Relaxed structures from a DFT study of the etch step (*O)SiF2(CH3) + H2O(g) → *OH + SiF2(CH3)(OH)(g) (H2O breaking the last Si-O back bond) on α-cristobalite SiO2(101) with 4.9 single silanols per nm²

They can include metastable forms, forms that only their symmetry keeps from distorting, and reference structures, such as a clean host or a free molecule. Many lattices were held, and may come from another functional. Learned potentials proposed many of the starting structures, and made any amorphous part.

A slab (1 C, 2 F, 18 H, 64 O and 33 Si atoms), relaxed in r2SCAN+rVV10 with the first 40 atoms held:
118
Lattice="12.8567 0 0 -2.0524 12.6918 0 0 0 25" pbc="T T F"
H 7.08 2.814 6
H 3.353 5.987 6
H -0.375 9.16 6
H 8.755 12.333 6
H 1.73 0.184 6.474
H 10.859 3.357 6.474
H 7.132 6.53 6.474
H 3.405 9.703 6.474
O 5.86 1.102 7.332
O 2.133 4.275 7.332
O 11.262 7.448 7.332
O 7.535 10.621 7.332
Si 6.589 2.542 7.355
Si 2.862 5.715 7.355
Si -0.866 8.888 7.355
Si 8.264 12.061 7.355
Si 2.254 0.295 7.843
O 9.267 0.518 7.774
Si 11.383 3.467 7.843
O 5.539 3.691 7.774
Si 7.656 6.64 7.843
O 1.812 6.864 7.774
Si 3.929 9.813 7.843
O 10.941 10.037 7.774
O 0 2.816 7.898
O 9.129 5.989 7.898
O 5.402 9.162 7.898
O 1.675 12.335 7.898
Si 5.232 0.017 8.345
O 2.383 1.84 8.29
Si 1.505 3.19 8.345
O 11.512 5.013 8.29
Si 10.634 6.363 8.345
O 7.785 8.186 8.29
Si 6.907 9.536 8.345
O 4.058 11.358 8.29
O 7.806 2.577 8.414
O 4.078 5.75 8.414
O 0.351 8.923 8.414
O 9.481 12.096 8.414
Si 9.111 1.724 8.844
Si 10.778 11.238 8.849
O 10.41 2.681 8.864
Si 5.378 4.892 8.857
O 6.68 5.848 8.865
Si 1.645 8.064 8.851
O 2.954 9.015 8.869
O -0.772 12.19 8.867
O 5.268 0.618 9.846
O 1.543 3.838 9.819
O 10.671 7.021 9.814
O 6.912 10.132 9.851
O 8.954 1.148 10.342
O 1.39 7.493 10.339
O 10.55 10.667 10.34
O 5.196 4.313 10.355
O 0.136 2.126 11.214
O 9.185 5.369 11.196
Si 4.622 0.368 11.302
Si 0.886 3.561 11.26
Si 9.996 6.77 11.25
Si 6.293 9.92 11.327
O 1.78 11.646 11.293
O 5.483 8.524 11.381
O 3.602 1.577 11.63
O -0.165 4.735 11.606
O 8.991 7.982 11.597
O 5.314 11.164 11.665
Si 9.457 1.408 11.858
Si 5.679 4.518 11.892
Si 1.918 7.634 11.863
Si 11.082 10.848 11.857
O 3.386 6.986 11.967
O -0.313 10.182 12.002
O 10.91 0.764 12.135
O 7.16 3.91 12.119
O 9.583 2.977 12.21
Si 8.7 4.325 12.343
O 5.778 6.077 12.288
O 2.045 9.187 12.309
O -1.621 12.407 12.256
O 5.775 0.384 12.442
Si 12.471 1.103 12.365
O 2.051 3.586 12.383
O 11.157 6.749 12.375
Si 4.878 7.419 12.412
O 7.469 9.94 12.443
Si 1.213 10.568 12.362
Si -0.396 5.867 12.743
O 8.381 0.681 12.814
Si 3.367 2.721 12.754
O 4.646 3.704 12.838
O 0.891 6.841 12.833
Si 8.8 9.071 12.783
O 10.049 10.1 12.846
Si 5.107 12.316 12.779
O -0.152 1.792 13.825
O 8.919 5.015 13.805
O 1.364 11.283 13.82
O 4.79 7.967 13.921
H 9.83 5.011 14.135
H 0.761 1.766 14.152
O 2.993 2.021 14.178
O -0.773 5.153 14.159
H 8.621 7.386 14.248
O 8.612 8.35 14.216
H -0.403 4.277 14.324
O 5.023 11.67 14.26
H 3.444 1.198 14.397
H 5.503 8.425 14.38
H 8.17 11.83 14.521
H 1.522 10.715 14.579
C 7.656 12.101 15.447
H 9.644 0.499 15.486
Si 5.995 11.344 15.511
F 6.12 9.756 15.595
H 8.261 11.757 16.289
F 5.218 11.766 16.822

A slab (1 C, 2 F, 18 H, 64 O and 33 Si atoms), relaxed in r2SCAN+rVV10 with the first 40 atoms held:
118
Lattice="12.8567 0 0 -2.0524 12.6918 0 0 0 25" pbc="T T F"
H 7.08 2.814 6
H 3.353 5.987 6
H -0.375 9.16 6
H 8.755 12.333 6
H 1.73 0.184 6.474
H 10.859 3.357 6.474
H 7.132 6.53 6.474
H 3.405 9.703 6.474
O 5.86 1.102 7.332
O 2.133 4.275 7.332
O 11.262 7.448 7.332
O 7.535 10.621 7.332
Si 6.589 2.542 7.355
Si 2.862 5.715 7.355
Si -0.866 8.888 7.355
Si 8.264 12.061 7.355
Si 2.254 0.295 7.843
O 9.267 0.518 7.774
Si 11.383 3.467 7.843
O 5.539 3.691 7.774
Si 7.656 6.64 7.843
O 1.812 6.864 7.774
Si 3.929 9.813 7.843
O 10.941 10.037 7.774
O 0 2.816 7.898
O 9.129 5.989 7.898
O 5.402 9.162 7.898
O 1.675 12.335 7.898
Si 5.232 0.017 8.345
O 2.383 1.84 8.29
Si 1.505 3.19 8.345
O 11.512 5.013 8.29
Si 10.634 6.363 8.345
O 7.785 8.186 8.29
Si 6.907 9.536 8.345
O 4.058 11.358 8.29
O 7.806 2.577 8.414
O 4.078 5.75 8.414
O 0.351 8.923 8.414
O 9.481 12.096 8.414
Si 9.11 1.723 8.848
O 10.41 2.679 8.865
Si 5.379 4.891 8.853
O 6.68 5.849 8.865
Si 1.65 8.065 8.854
O 2.953 9.021 8.867
Si 10.778 11.238 8.851
O -0.773 12.19 8.867
O 5.249 0.634 9.836
O 1.531 3.835 9.822
O 10.67 7.018 9.816
O 6.903 10.165 9.834
O 5.194 4.298 10.344
O 10.547 10.665 10.343
O 8.944 1.155 10.352
O 1.448 7.497 10.354
O 0.105 2.15 11.239
O 9.174 5.368 11.197
Si 9.979 6.772 11.246
Si 4.586 0.409 11.287
Si 0.864 3.582 11.264
O 5.441 8.55 11.307
Si 6.249 9.951 11.294
O 1.726 11.696 11.291
O 3.579 1.632 11.606
O -0.173 4.776 11.594
O 8.967 7.986 11.571
O 5.264 11.188 11.632
Si 9.429 1.405 11.877
Si 5.672 4.528 11.876
Si 1.921 7.682 11.893
Si 11.053 10.852 11.87
O -0.336 10.208 12.042
O 7.146 3.919 12.131
O 3.39 7.062 12.119
O 10.886 0.773 12.159
O 9.555 2.975 12.232
O 5.787 6.1 12.216
O 2.035 9.244 12.304
O -1.661 12.413 12.262
O 5.747 0.435 12.414
Si 12.445 1.116 12.384
O 2.024 3.621 12.391
Si 8.687 4.331 12.352
O 11.13 6.769 12.383
Si 4.929 7.457 12.401
O 7.429 9.966 12.403
Si 1.189 10.616 12.376
Si 3.348 2.76 12.748
Si -0.41 5.9 12.739
Si 8.741 9.084 12.742
O 8.357 0.661 12.829
O 4.622 3.751 12.834
O 0.864 6.892 12.833
O 10.014 10.079 12.842
Si 5.056 12.327 12.762
O -0.165 1.793 13.846
O 8.918 5.039 13.804
O 1.352 11.313 13.841
O 5.092 8.042 13.902
O 8.413 8.332 14.149
H 0.75 1.764 14.168
O 2.984 2.05 14.168
H 9.823 4.985 14.15
O -0.777 5.18 14.154
H 8.709 7.417 14.245
H 5.991 8.128 14.243
O 4.894 11.646 14.214
H -0.377 4.322 14.339
H 3.465 1.25 14.408
H 1.775 10.795 14.531
H 7.866 12.007 15.077
H 7.532 10.313 15.471
Si 5.534 11.705 15.699
C 7.323 11.346 15.76
F 7.282 0.447 16.303
F 4.701 10.679 16.571
H 7.715 11.502 16.768

A slab (1 C, 2 F, 18 H, 64 O and 33 Si atoms), relaxed in r2SCAN+rVV10 with the first 40 atoms held:
118
Lattice="12.8567 0 0 -2.0524 12.6918 0 0 0 25" pbc="T T F"
H 7.08 2.814 6
H 3.353 5.987 6
H -0.375 9.16 6
H 8.755 12.333 6
H 1.73 0.184 6.474
H 10.859 3.357 6.474
H 7.132 6.53 6.474
H 3.405 9.703 6.474
O 5.86 1.102 7.332
O 2.133 4.275 7.332
O 11.262 7.448 7.332
O 7.535 10.621 7.332
Si 6.589 2.542 7.355
Si 2.862 5.715 7.355
Si -0.866 8.888 7.355
Si 8.264 12.061 7.355
Si 2.254 0.295 7.843
O 9.267 0.518 7.774
Si 11.383 3.467 7.843
O 5.539 3.691 7.774
Si 7.656 6.64 7.843
O 1.812 6.864 7.774
Si 3.929 9.813 7.843
O 10.941 10.037 7.774
O 0 2.816 7.898
O 9.129 5.989 7.898
O 5.402 9.162 7.898
O 1.675 12.335 7.898
Si 5.232 0.017 8.345
O 2.383 1.84 8.29
Si 1.505 3.19 8.345
O 11.512 5.013 8.29
Si 10.634 6.363 8.345
O 7.785 8.186 8.29
Si 6.907 9.536 8.345
O 4.058 11.358 8.29
O 7.806 2.577 8.414
O 4.078 5.75 8.414
O 0.351 8.923 8.414
O 9.481 12.096 8.414
Si 9.107 1.721 8.851
O 10.41 2.676 8.865
Si 5.378 4.891 8.854
O 6.68 5.848 8.866
Si 1.65 8.065 8.854
O 2.954 9.02 8.867
Si 10.78 11.238 8.853
O -0.772 12.192 8.866
O 5.257 0.649 9.828
O 1.531 3.835 9.822
O 10.673 7.008 9.819
O 6.899 10.161 9.836
O 5.184 4.306 10.348
O 8.923 1.155 10.353
O 1.442 7.498 10.353
O 10.571 10.672 10.352
O 0.09 2.15 11.225
O 9.171 5.357 11.203
Si 9.976 6.764 11.247
O 1.756 11.661 11.239
Si 4.582 0.393 11.265
Si 0.858 3.577 11.259
O 5.454 8.521 11.3
Si 6.258 9.927 11.299
O 3.553 1.594 11.596
O -0.173 4.774 11.592
O 8.971 7.984 11.559
O 5.259 11.151 11.656
Si 9.407 1.391 11.882
Si 5.655 4.515 11.886
Si 1.914 7.679 11.893
Si 11.049 10.866 11.888
O 10.87 0.767 12.14
O 7.133 3.913 12.129
O 3.381 7.054 12.117
O -0.332 10.249 12.099
O 9.53 2.958 12.248
O 5.763 6.08 12.261
O 2.038 9.242 12.299
O -1.676 12.429 12.281
O 5.736 0.419 12.399
Si 12.421 1.128 12.377
O 2.019 3.602 12.387
Si 8.673 4.323 12.355
O 11.125 6.759 12.387
Si 4.919 7.45 12.403
O 7.43 9.937 12.41
Si 1.208 10.624 12.366
Si 3.332 2.724 12.74
Si -0.413 5.893 12.743
O 8.344 0.63 12.835
O 4.61 3.711 12.829
O 0.857 6.893 12.834
Si 8.749 9.064 12.753
O 10.011 10.077 12.84
Si 5.04 12.309 12.764
O -0.205 1.837 13.829
O 8.897 5.033 13.807
O 1.396 11.329 13.831
O 5.053 8.073 13.894
O 8.461 8.286 14.146
H 0.701 1.796 14.17
O 2.977 1.993 14.154
H 9.797 4.978 14.162
O -0.764 5.162 14.155
H 8.711 7.354 14.199
H 5.939 8.268 14.231
H 2.253 11.173 14.247
O 4.772 11.65 14.216
H 3.303 1.093 14.273
H -0.419 4.271 14.291
F 6.488 10.093 15.413
Si 5.224 11.024 15.633
H 3.51 9.306 15.73
C 3.848 10.1 16.401
H 3.006 10.757 16.634
F 5.72 12.201 16.567
H 4.171 9.634 17.335

A slab (1 C, 2 F, 18 H, 64 O and 33 Si atoms), relaxed in r2SCAN+rVV10 with the first 40 atoms held:
118
Lattice="12.8567 0 0 -2.0524 12.6918 0 0 0 25" pbc="T T F"
H 7.08 2.814 6
H 3.353 5.987 6
H -0.375 9.16 6
H 8.755 12.333 6
H 1.73 0.184 6.474
H 10.859 3.357 6.474
H 7.132 6.53 6.474
H 3.405 9.703 6.474
O 5.86 1.102 7.332
O 2.133 4.275 7.332
O 11.262 7.448 7.332
O 7.535 10.621 7.332
Si 6.589 2.542 7.355
Si 2.862 5.715 7.355
Si -0.866 8.888 7.355
Si 8.264 12.061 7.355
Si 2.254 0.295 7.843
O 9.267 0.518 7.774
Si 11.383 3.467 7.843
O 5.539 3.691 7.774
Si 7.656 6.64 7.843
O 1.812 6.864 7.774
Si 3.929 9.813 7.843
O 10.941 10.037 7.774
O 0 2.816 7.898
O 9.129 5.989 7.898
O 5.402 9.162 7.898
O 1.675 12.335 7.898
Si 5.232 0.017 8.345
O 2.383 1.84 8.29
Si 1.505 3.19 8.345
O 11.512 5.013 8.29
Si 10.634 6.363 8.345
O 7.785 8.186 8.29
Si 6.907 9.536 8.345
O 4.058 11.358 8.29
O 7.806 2.577 8.414
O 4.078 5.75 8.414
O 0.351 8.923 8.414
O 9.481 12.096 8.414
Si 9.108 1.722 8.849
O 10.409 2.678 8.864
Si 5.378 4.89 8.853
O 6.679 5.848 8.866
Si 1.651 8.067 8.858
O 2.956 9.021 8.866
Si 10.776 11.238 8.85
O -0.773 12.188 8.867
O 5.264 0.635 9.836
O 1.533 3.835 9.822
O 10.664 7.013 9.82
O 6.913 10.167 9.83
O 5.185 4.29 10.341
O 10.532 10.668 10.341
O 8.935 1.153 10.351
O 1.46 7.521 10.369
O 0.102 2.145 11.229
O 9.173 5.357 11.206
O 1.737 11.672 11.249
Si 4.591 0.388 11.278
Si 0.866 3.575 11.263
Si 9.976 6.762 11.252
O 5.452 8.535 11.287
Si 6.253 9.943 11.283
O 3.575 1.604 11.595
O -0.166 4.772 11.597
O 8.963 7.973 11.587
O 5.26 11.174 11.612
Si 9.417 1.393 11.878
Si 5.657 4.512 11.877
Si 1.917 7.705 11.915
Si 11.042 10.852 11.865
O -0.345 10.21 12.017
O 10.879 0.768 12.147
O 7.135 3.913 12.13
O 9.539 2.961 12.244
O 5.765 6.083 12.219
O 3.388 7.095 12.157
O -1.67 12.412 12.264
O 5.738 0.402 12.423
Si 12.435 1.116 12.376
O 2.028 3.602 12.388
Si 8.676 4.321 12.357
O 11.13 6.759 12.386
Si 4.939 7.459 12.396
O 2.017 9.263 12.352
O 7.426 9.963 12.397
Si 1.17 10.638 12.368
Si 3.343 2.725 12.744
Si -0.406 5.894 12.743
Si 8.735 9.083 12.746
O 8.347 0.64 12.824
O 4.613 3.723 12.833
O 0.861 6.895 12.838
O 10.013 10.072 12.842
Si 5.056 12.3 12.755
O -0.177 1.807 13.833
O 8.902 5.027 13.811
O 1.28 11.41 13.796
O 5.168 8.063 13.886
H 6.094 8.178 14.148
H 0.737 1.778 14.157
O 2.989 1.987 14.153
H 9.805 4.973 14.157
O -0.765 5.168 14.156
O 8.384 8.349 14.158
O 4.922 11.571 14.184
H 3.314 1.084 14.264
H -0.396 4.29 14.312
H 8.703 7.445 14.278
H 1.764 10.996 14.523
Si 4.602 11.293 15.728
F 3.091 10.763 15.812
H 5.451 9.082 16.242
H 6.759 10.277 16.244
C 5.72 10.099 16.533
F 4.579 12.677 16.495
H 5.647 10.177 17.62

A slab (1 C, 2 F, 20 H, 65 O and 33 Si atoms), relaxed in r2SCAN+rVV10 with the first 40 atoms held:
121
Lattice="12.8567 0 0 -2.0524 12.6918 0 0 0 25" pbc="T T F"
H 7.08 2.814 6
H 3.353 5.987 6
H -0.375 9.16 6
H 8.755 12.333 6
H 1.73 0.184 6.474
H 10.859 3.357 6.474
H 7.132 6.53 6.474
H 3.405 9.703 6.474
O 5.86 1.102 7.332
O 2.133 4.275 7.332
O 11.262 7.448 7.332
O 7.535 10.621 7.332
Si 6.589 2.542 7.355
Si 2.862 5.715 7.355
Si -0.866 8.888 7.355
Si 8.264 12.061 7.355
Si 2.254 0.295 7.843
O 9.267 0.518 7.774
Si 11.383 3.467 7.843
O 5.539 3.691 7.774
Si 7.656 6.64 7.843
O 1.812 6.864 7.774
Si 3.929 9.813 7.843
O 10.941 10.037 7.774
O 0 2.816 7.898
O 9.129 5.989 7.898
O 5.402 9.162 7.898
O 1.675 12.335 7.898
Si 5.232 0.017 8.345
O 2.383 1.84 8.29
Si 1.505 3.19 8.345
O 11.512 5.013 8.29
Si 10.634 6.363 8.345
O 7.785 8.186 8.29
Si 6.907 9.536 8.345
O 4.058 11.358 8.29
O 7.806 2.577 8.414
O 4.078 5.75 8.414
O 0.351 8.923 8.414
O 9.481 12.096 8.414
Si 9.111 1.725 8.841
Si 10.776 11.237 8.849
O 10.41 2.681 8.864
Si 5.377 4.892 8.86
O 6.68 5.848 8.864
Si 1.645 8.064 8.851
O 2.956 9.013 8.868
O -0.773 12.188 8.866
O 1.54 3.835 9.821
O 10.678 7.019 9.814
O 5.287 0.61 9.851
O 6.911 10.13 9.853
O 8.952 1.148 10.338
O 1.396 7.489 10.338
O 10.522 10.668 10.336
O 5.195 4.326 10.364
O 0.14 2.117 11.218
O 9.181 5.361 11.183
Si 9.996 6.759 11.244
O 1.778 11.621 11.249
Si 4.625 0.335 11.297
Si 0.894 3.551 11.266
Si 6.3 9.902 11.328
O 5.497 8.499 11.371
O 3.612 1.552 11.622
O -0.155 4.726 11.62
O 8.989 7.97 11.582
O 5.315 11.135 11.689
Si 9.458 1.411 11.849
Si 11.074 10.834 11.848
Si 5.67 4.506 11.907
Si 1.903 7.65 11.865
O -0.322 10.17 11.947
O 3.374 7.003 11.994
O 10.908 0.762 12.127
O 7.159 3.914 12.125
O 9.582 2.977 12.21
Si 8.7 4.326 12.34
O 5.755 6.063 12.332
O 2.039 9.199 12.307
O -1.634 12.391 12.258
Si 12.47 1.093 12.366
O 2.064 3.567 12.381
O 11.149 6.734 12.376
Si 4.874 7.416 12.411
O 7.473 9.925 12.445
Si 1.189 10.58 12.355
O 5.763 0.33 12.461
Si -0.397 5.864 12.75
O 8.376 0.685 12.8
Si 3.369 2.683 12.757
O 4.646 3.673 12.844
O 0.882 6.849 12.834
Si 8.801 9.049 12.777
O 10.051 10.074 12.843
Si 5.119 12.305 12.786
O -0.161 1.779 13.827
O 8.931 5.025 13.796
O 1.283 11.278 13.807
O 4.807 8.026 13.915
H 9.839 4.993 14.136
H 0.749 1.75 14.162
O 2.992 1.96 14.167
O -0.778 5.16 14.169
H 8.709 7.356 14.242
O 8.573 8.31 14.196
H 3.322 1.063 14.307
O 5.108 11.68 14.292
H 8.296 11.825 14.286
H -0.376 4.306 14.365
H 5.603 8.329 14.371
H 1.795 10.741 14.472
H 3.306 9.135 14.882
H 3.649 10.588 15.133
H 9.886 0.49 15.319
O 2.965 9.93 15.321
C 7.866 12.092 15.254
Si 6.203 11.377 15.464
F 6.27 9.79 15.577
H 8.527 11.716 16.039
F 5.53 11.858 16.81

A slab (1 C, 2 F, 20 H, 65 O and 33 Si atoms), relaxed in r2SCAN+rVV10 with the first 40 atoms held:
121
Lattice="12.8567 0 0 -2.0524 12.6918 0 0 0 25" pbc="T T F"
H 7.08 2.814 6
H 3.353 5.987 6
H -0.375 9.16 6
H 8.755 12.333 6
H 1.73 0.184 6.474
H 10.859 3.357 6.474
H 7.132 6.53 6.474
H 3.405 9.703 6.474
O 5.86 1.102 7.332
O 2.133 4.275 7.332
O 11.262 7.448 7.332
O 7.535 10.621 7.332
Si 6.589 2.542 7.355
Si 2.862 5.715 7.355
Si -0.866 8.888 7.355
Si 8.264 12.061 7.355
Si 2.254 0.295 7.843
O 9.267 0.518 7.774
Si 11.383 3.467 7.843
O 5.539 3.691 7.774
Si 7.656 6.64 7.843
O 1.812 6.864 7.774
Si 3.929 9.813 7.843
O 10.941 10.037 7.774
O 0 2.816 7.898
O 9.129 5.989 7.898
O 5.402 9.162 7.898
O 1.675 12.335 7.898
Si 5.232 0.017 8.345
O 2.383 1.84 8.29
Si 1.505 3.19 8.345
O 11.512 5.013 8.29
Si 10.634 6.363 8.345
O 7.785 8.186 8.29
Si 6.907 9.536 8.345
O 4.058 11.358 8.29
O 7.806 2.577 8.414
O 4.078 5.75 8.414
O 0.351 8.923 8.414
O 9.481 12.096 8.414
Si 9.109 1.721 8.849
O 10.409 2.679 8.863
Si 5.379 4.892 8.852
O 6.679 5.85 8.865
Si 1.649 8.065 8.851
O 2.954 9.018 8.868
Si 10.777 11.237 8.853
O -0.773 12.189 8.866
O 5.257 0.628 9.839
O 1.537 3.836 9.821
O 10.67 7.018 9.816
O 6.896 10.173 9.83
O 8.938 1.15 10.347
O 5.194 4.311 10.35
O 1.449 7.477 10.344
O 10.55 10.666 10.347
O 0.132 2.131 11.231
O 9.185 5.36 11.197
Si 9.986 6.765 11.249
Si 4.605 0.4 11.296
Si 0.879 3.568 11.265
O 5.453 8.55 11.305
Si 6.254 9.965 11.294
O 1.736 11.691 11.296
O 3.599 1.627 11.61
O -0.165 4.756 11.601
O 8.971 7.971 11.585
O 5.259 11.18 11.66
Si 9.433 1.393 11.871
Si 5.681 4.522 11.881
Si 1.916 7.67 11.881
Si 11.062 10.842 11.874
O -0.326 10.2 12.034
O 10.897 0.763 12.121
O 7.155 3.919 12.127
O 3.39 7.052 12.121
O 9.567 2.965 12.221
O 5.795 6.098 12.237
Si 8.701 4.319 12.349
O 2.049 9.231 12.276
O -1.655 12.401 12.279
O 5.758 0.424 12.428
Si 12.449 1.106 12.376
O 2.041 3.613 12.391
O 11.142 6.758 12.382
Si 4.928 7.447 12.366
O 7.439 9.963 12.392
Si 1.199 10.606 12.377
Si -0.402 5.883 12.742
Si 8.743 9.079 12.747
O 8.368 0.662 12.828
Si 3.362 2.75 12.754
O 4.632 3.751 12.842
O 0.872 6.878 12.83
O 10.03 10.055 12.844
Si 5.073 12.325 12.808
O -0.181 1.805 13.831
O 8.927 5.02 13.805
O 5.085 8.06 13.886
O 1.384 11.249 13.856
O 8.37 8.336 14.149
H 0.721 1.753 14.181
O 3.003 2.043 14.176
H 9.829 4.966 14.154
O -0.763 5.168 14.16
H 5.997 8.234 14.167
H -0.39 4.294 14.326
H 8.708 7.44 14.275
O 4.999 11.709 14.295
H 3.465 1.229 14.407
H 1.862 10.687 14.487
H 4.3 11.073 14.515
H 3.873 9.001 14.73
O 3.335 9.648 15.245
Si 3.546 9.66 16.87
H 5.962 9.363 17.015
H 5.521 11.072 16.986
C 5.241 10.096 17.388
F 2.487 10.725 17.368
F 3.116 8.257 17.461
H 5.325 10.126 18.477

A slab (1 C, 2 F, 20 H, 65 O and 33 Si atoms), relaxed in r2SCAN+rVV10 with the first 40 atoms held:
121
Lattice="12.8567 0 0 -2.0524 12.6918 0 0 0 25" pbc="T T F"
H 7.08 2.814 6
H 3.353 5.987 6
H -0.375 9.16 6
H 8.755 12.333 6
H 1.73 0.184 6.474
H 10.859 3.357 6.474
H 7.132 6.53 6.474
H 3.405 9.703 6.474
O 5.86 1.102 7.332
O 2.133 4.275 7.332
O 11.262 7.448 7.332
O 7.535 10.621 7.332
Si 6.589 2.542 7.355
Si 2.862 5.715 7.355
Si -0.866 8.888 7.355
Si 8.264 12.061 7.355
Si 2.254 0.295 7.843
O 9.267 0.518 7.774
Si 11.383 3.467 7.843
O 5.539 3.691 7.774
Si 7.656 6.64 7.843
O 1.812 6.864 7.774
Si 3.929 9.813 7.843
O 10.941 10.037 7.774
O 0 2.816 7.898
O 9.129 5.989 7.898
O 5.402 9.162 7.898
O 1.675 12.335 7.898
Si 5.232 0.017 8.345
O 2.383 1.84 8.29
Si 1.505 3.19 8.345
O 11.512 5.013 8.29
Si 10.634 6.363 8.345
O 7.785 8.186 8.29
Si 6.907 9.536 8.345
O 4.058 11.358 8.29
O 7.806 2.577 8.414
O 4.078 5.75 8.414
O 0.351 8.923 8.414
O 9.481 12.096 8.414
Si 9.11 1.723 8.845
O 10.409 2.68 8.863
Si 5.378 4.892 8.856
O 6.68 5.85 8.865
Si 1.645 8.065 8.85
O 2.956 9.013 8.869
Si 10.779 11.237 8.852
O -0.773 12.192 8.866
O 5.27 0.626 9.84
O 1.538 3.836 9.822
O 10.668 7.02 9.815
O 6.911 10.142 9.845
O 8.949 1.147 10.343
O 1.394 7.486 10.335
O 10.559 10.666 10.345
O 5.195 4.321 10.359
O 0.113 2.142 11.226
O 9.167 5.379 11.2
Si 9.984 6.777 11.248
Si 4.604 0.374 11.288
Si 0.877 3.571 11.264
Si 6.277 9.934 11.313
O 1.752 11.661 11.269
O 5.474 8.529 11.355
O 3.593 1.596 11.601
O -0.161 4.759 11.603
O 8.982 7.995 11.585
O 5.29 11.171 11.644
Si 9.442 1.41 11.861
Si 5.667 4.52 11.898
Si 1.901 7.663 11.861
Si 11.081 10.854 11.868
O 3.369 7.007 11.998
O -0.314 10.205 12.036
O 10.894 0.769 12.148
O 7.149 3.924 12.139
O 9.566 2.98 12.208
Si 8.692 4.333 12.35
O 5.763 6.085 12.295
O 2.055 9.216 12.272
O -1.64 12.418 12.256
O 5.757 0.395 12.43
Si 12.454 1.112 12.374
O 2.04 3.589 12.39
O 11.138 6.757 12.38
Si 4.873 7.429 12.387
O 7.448 9.958 12.433
Si 1.218 10.6 12.383
Si 3.355 2.715 12.748
Si -0.404 5.887 12.743
O 8.363 0.68 12.812
O 4.627 3.712 12.841
O 0.871 6.876 12.832
Si 8.776 9.085 12.768
O 10.033 10.1 12.844
Si 5.084 12.321 12.764
O -0.165 1.797 13.835
O 8.931 5.02 13.81
O 1.416 11.274 13.838
O 4.832 8.027 13.9
H 9.844 4.992 14.136
H 0.746 1.761 14.164
O 2.996 1.983 14.159
O -0.778 5.167 14.156
O 8.504 8.354 14.187
O 4.994 11.654 14.234
H 3.383 1.113 14.319
H -0.39 4.301 14.33
H 8.723 7.417 14.265
H 5.64 8.333 14.333
H 1.903 10.706 14.485
H 8.112 11.728 14.609
H 3.451 9 14.805
O 2.762 9.477 15.303
H 9.604 0.44 15.519
Si 5.893 11.343 15.535
C 7.579 12.04 15.511
F 5.958 9.755 15.696
H 3.088 9.537 16.205
H 8.148 11.699 16.38
F 5.067 11.82 16.8

A slab (1 C, 2 F, 20 H, 65 O and 33 Si atoms), relaxed in r2SCAN+rVV10 with the first 40 atoms held:
121
Lattice="12.8567 0 0 -2.0524 12.6918 0 0 0 25" pbc="T T F"
H 7.08 2.814 6
H 3.353 5.987 6
H -0.375 9.16 6
H 8.755 12.333 6
H 1.73 0.184 6.474
H 10.859 3.357 6.474
H 7.132 6.53 6.474
H 3.405 9.703 6.474
O 5.86 1.102 7.332
O 2.133 4.275 7.332
O 11.262 7.448 7.332
O 7.535 10.621 7.332
Si 6.589 2.542 7.355
Si 2.862 5.715 7.355
Si -0.866 8.888 7.355
Si 8.264 12.061 7.355
Si 2.254 0.295 7.843
O 9.267 0.518 7.774
Si 11.383 3.467 7.843
O 5.539 3.691 7.774
Si 7.656 6.64 7.843
O 1.812 6.864 7.774
Si 3.929 9.813 7.843
O 10.941 10.037 7.774
O 0 2.816 7.898
O 9.129 5.989 7.898
O 5.402 9.162 7.898
O 1.675 12.335 7.898
Si 5.232 0.017 8.345
O 2.383 1.84 8.29
Si 1.505 3.19 8.345
O 11.512 5.013 8.29
Si 10.634 6.363 8.345
O 7.785 8.186 8.29
Si 6.907 9.536 8.345
O 4.058 11.358 8.29
O 7.806 2.577 8.414
O 4.078 5.75 8.414
O 0.351 8.923 8.414
O 9.481 12.096 8.414
Si 9.111 1.725 8.841
Si 10.776 11.237 8.85
O 10.41 2.68 8.864
Si 5.378 4.892 8.859
O 6.68 5.848 8.865
Si 1.645 8.065 8.851
O 2.956 9.013 8.869
O -0.773 12.188 8.867
O 1.543 3.834 9.821
O 10.681 7.018 9.813
O 5.288 0.609 9.851
O 6.909 10.131 9.852
O 8.95 1.149 10.338
O 1.392 7.491 10.339
O 10.522 10.67 10.337
O 5.192 4.327 10.364
O 0.141 2.113 11.216
O 9.176 5.362 11.179
Si 9.995 6.758 11.242
O 1.775 11.618 11.245
Si 4.624 0.332 11.296
Si 0.893 3.548 11.264
Si 6.295 9.902 11.326
O 5.49 8.5 11.365
O 3.609 1.548 11.617
O -0.155 4.723 11.616
O 8.988 7.97 11.578
O 5.314 11.137 11.686
Si 9.453 1.414 11.851
Si 5.666 4.507 11.907
Si 1.897 7.65 11.867
Si 11.07 10.834 11.851
O 3.369 7.004 11.994
O -0.325 10.173 11.953
O 10.903 0.766 12.129
O 7.155 3.919 12.127
O 9.578 2.981 12.212
Si 8.697 4.33 12.339
O 5.748 6.065 12.333
O 2.033 9.198 12.311
O -1.64 12.391 12.264
Si 12.466 1.094 12.366
O 2.062 3.562 12.382
O 11.146 6.729 12.375
Si 4.869 7.419 12.408
O 7.467 9.92 12.444
Si 1.187 10.582 12.355
O 5.759 0.326 12.463
Si -0.401 5.858 12.747
O 8.37 0.689 12.799
Si 3.368 2.678 12.754
O 4.642 3.671 12.842
O 0.876 6.846 12.833
Si 8.796 9.046 12.775
O 10.045 10.072 12.844
Si 5.117 12.304 12.787
O -0.163 1.787 13.825
O 8.93 5.035 13.792
O 1.289 11.286 13.804
O 4.803 8.038 13.909
H 9.838 5 14.131
H 0.745 1.752 14.163
O 2.997 1.949 14.163
O -0.778 5.144 14.162
H 8.707 7.348 14.234
O 8.565 8.302 14.191
H 3.317 1.045 14.287
H -0.407 4.269 14.331
O 5.114 11.677 14.29
H 8.307 11.768 14.268
H 5.6 8.335 14.368
H 1.795 10.745 14.471
H 3.323 9.158 14.864
C 7.888 12.05 15.236
H 9.935 0.448 15.295
O 2.926 9.903 15.344
H 3.607 10.585 15.288
Si 6.211 11.373 15.458
F 6.249 9.785 15.593
H 8.544 11.663 16.02
F 5.546 11.878 16.801
